First-principles data

Substitutional Ti on the Hf site in ZrHfN2 (space group P-6m2, No. 187) (1 in 9) was studied in DFT-r2SCAN, where its DOS within ~0.4 eV of EF equals 0.261 states/eV per atom.
Within HSEsol, a neutral vanadium-site vacancy in vanadium digermanide (space group I4/mmm, No. 139) (27-atom cell) is found to have a DOS within ~0.4 eV of EF of 0.453 states/eV per atom.
A neutral Zn-site vacancy (site 1 of 2) in AlZn3 (space group I4/mmm, No. 139) (32-atom cell, Zn-rich) was studied in DFT-HSE06 (remark: doubtful: it includes the strain energy of another functional's geometry), where its E_form equals 0.32 eV.
Se substituting for In in InSb (space group P3m1) (1 in 18) was studied in DFT-r2SCAN, where its cell length a equals 4.642 angstrom, its unit cell dimension c equals 7.604 angstrom, its average distance from the dopant site to its 4 nearest neighbors equals 2.894 angstrom and its relative change in volume per atom equals 0.716 %.
Within DFT-HSE06, a neutral Al-site vacancy (site 2 of 4) in Al5GaSc2N8 (space group Cm, No. 8) (64-atom cell, from the pure elements) is found to have an E_form of 9.92 eV.
Within HSE06+D3(BJ), C substituting for S (4-fold site) in Bi2OS2 (space group P4/nmm) (12.5% C) is found to have a calculated gap between the highest occupied and lowest unoccupied levels of 0.000 eV.
The (100) surface of PtSiS (space group Pca21) (11.5 Å film) was studied in WC (remark: doubtful: the k-points may have missed a band edge, or a crossing of bands), where its calculated bandgap equals 0.27 eV.
A neutral Ni-on-vanadium antisite defect in NiVLaP2 (space group I-4m2, No. 119) (25-atom cell) was studied in HSEsol, where its DOS within ~0.4 eV of EF equals 0.322 states/eV per atom, its spin polarization near the Fermi level equals 31.16 %, its total spin moment per cell equals 5.683 μB and its largest single-site spin moment (m_max) equals 1.510 μB.
Substitutional Ag on the Mo site in wolframite-type magnesium molybdate (space group P2/c, No. 13) (25% Ag) was studied in DFT (LDA), where its total spin moment per cell equals 0.997 μB and its largest single-site spin moment (m_max) equals 0.302 μB.
Within DFT (LDA), Bi4PtNiRu2Ti4 (space group I-4, No. 82) (remark: doubtful: it includes the strain energy of another functional's geometry) is found to have a ΔE_mix vs. I-42d Ti2RuNiBi2 and I-42d Ti2RuPtBi2 of -1.267 meV atom⁻¹.
A neutral In-site vacancy in InCa3N3 (space group P6_3/m, No. 176) (28-atom cell) was studied in PBEsol+D3(BJ), where its calculated gap between the highest occupied and lowest unoccupied levels equals 0.000 eV.
A neutral Li interstitial defect in Ge6STe5 (space group P1, No. 1) (24-atom cell) was studied in MVS, where its calculated gap between the highest occupied and lowest unoccupied levels equals 0.000 eV.
Within DFT-PBEsol, a neutral Ag-site vacancy in AgAuHf (space group I4mm, No. 107) (27-atom cell, from the pure elements) is found to have an E_form of 1.12 eV.
Substitutional Ga on the Mn site in Mn2BaPAs (space group I4mm, No. 107) (1 in 10) was studied in DFT-r2SCAN, where its cell length a equals 4.169 angstrom, its unit cell dimension c equals 13.23 angstrom, its average distance from the dopant site to its 4 nearest neighbors equals 2.483 angstrom and its relative change in volume per atom equals 16.04 %.
Within PET-OMAD-S (machine-learned potential), AuIr2La3Mg3 (space group P-62m, No. 189) (remark: without LO-TO splitting) is found to have a highest-frequency Γ mode without LO–TO splitting of 283 cm-1.
Within DFT-PBEsol, a (110) film of PtAg3Zn4 (about 8 Å thick, with Cu for the outermost Ag) is found to have an average distance from each atom to its closest neighbor of 2.576 angstrom, a thickness t measured between outermost atomic centres of 6.187 angstrom and a distance from a substituted site to the nearest host atom in the film of 2.485 angstrom.
The (10-11) surface of ZnCu6 (space group R-3, No. 148) (8.5 Å film) was studied in DFT (LDA), where its DOS within ~0.2 eV of EF equals 0.338 states/eV per atom.
Within HSE12s, NiPtW6 (space group P4/mmm, No. 123) is found to have a DOS within ~0.4 eV of EF of 0.628 states/eV per atom.
Substitutional Si on the Ga site (site 2 of 2) in AlGa3As4 (space group Pmm2, No. 25) (1 in 12) was studied in AM05 (remark: doubtful: it includes the strain energy of another functional's geometry), where its substitution energy equals 1.46 eV.
Within r²SCAN+rVV10, substitutional Zn on the Ga site (site 1 of 2) in GaSc3O6 (space group R-3, No. 148) (1 in 4) is found to have a substitution energy of 3.36 eV.
V substituting for Nb in A15 Nb3Ge (space group Pm-3n) (1 in 24) was studied in DFT-r2SCAN, where its substitution energy equals 0.16 eV.
Within BEEF-vdW, Al3Cu7Pd2 (space group Imm2, No. 44) is found to have a calculated bandgap of 0.00 eV.
The (001) surface of Pt4BaSi4 (space group I4/m, No. 87) (4.6 Å film) was studied in DFT-PBEsol (remark: doubtful), where its DOS within ~0.2 eV of EF equals 0.332 states/eV per atom.
Ge7Sb (space group R3m) was studied in DFT (LDA) (remark: doubtful: the k-mesh, or the interpolation on it, may be too coarse), where its DOS within ~0.4 eV of EF equals 0.545 states/eV per atom.